BiVBr6, sheet / DFT-HSE06 (remark: doubtful: the run may have ended in a false, metastable or unconverged electronic or spin state) / theoretical band gap: 0.0 eV
IrCu3 in I4/mmm, on the lattice of NiCu3 / DFT-PBEsol / mean nearest-neighbor separation: 2.492 Å / ⟨d$_{NN}$⟩ (Ir site, 12-fold coordination): 2.500 Å